DFT results

Task: estimate the HSE06 result for In₅GaS₈ in I4̄, No. 82 (external pressure of 6 GPa).
Answer: density of states within about 0.4 eV of the Fermi level 0.109 states/eV per atom

Q: What does PBEsol give for Ta₄SbAs₇ in P1, No. 1?
A: The density of states within about 0.4 eV of the Fermi level is 0.140 states/eV per atom and the energy of mixing from TaAs2 and TaSb2 in the C2/m structure is 19.04 meV/atom.

Q: What does vdW-DF3-opt2 give for SrCaRu2Ge2 in P4mm?
A: The density of states within about 0.4 eV of the Fermi level is 0.468 states/eV per atom.

Q: What does r²SCAN+rVV10 give for Pb₇Ge₉ in P3m1, No. 156 (in the unit cell of Sn₇Ge₉)?
A: The density of states within about 0.4 eV of the Fermi level is 0.208 states/eV per atom.

Task: estimate the HSEsol result for Ti₄Bi₂Sb₅As in Amm2, No. 38 ((010)-plane biaxial strain: +2.4%, cell clamped out of plane).
Answer: density of states within about 0.4 eV of the Fermi level 0.280 states/eV per atom, energy relative to the unstrained cell 17.68 meV/atom and mean in-plane stress, positive in tension 5.385 GPa

Q: What does r²SCAN+rVV10 give for tetragonal MnN (-3% uniaxial deformation along [110])?
A: The density of states within about 0.4 eV of the Fermi level is 0.300 states/eV per atom, the largest spin moment on one atom is 3.375 μB, the energy relative to the unstrained cell is 8.559 meV/atom and the uniaxial stress, positive in tension is -11.27 GPa.
Experiment gives unstrained MnN (θ, tetragonally distorted rocksalt, I4/mmm) an ordered moment of 3.3 μB (for Mn, 298 K, neutron powder diffraction).

Task: estimate the rSCAN result for Si₃C₂Sn in Cm, No. 8.
Answer: density of states within about 0.4 eV of the Fermi level 0.072 states/eV per atom

Q: What does BEEF-vdW give for InGa₂Te₂ in Cm, No. 8?
A: The density of states within about 0.4 eV of the Fermi level is 0.370 states/eV per atom.